According to r2SCAN, CeMgNi<sub>4</sub> intermetallic [F-43m] has a K<sub>0</sub> of 138 GPa. According to r²SCAN+rVV10, a (100) slab of Sc<sub>2</sub>GeTe<sub>4</sub> [C2/m] (remark: may be polar) has a surface energy γ of 0.51 J/m^2.